formula  space group  case  theory  result
α-manganese(II) molybdate  C2/m  -  r2SCAN+U  calculated energy gap 2.66 eV
Ga5InPt6  Pmmn  -  r²SCAN  net spin moment 0.00 μ_B/atom
MoSb2O8  P-1  -  r²SCAN  ΔHf -1.60 eV/atom
Pa3GeSe2  Immm  (130) surface  r2SCAN+D4  WF 3.00 eV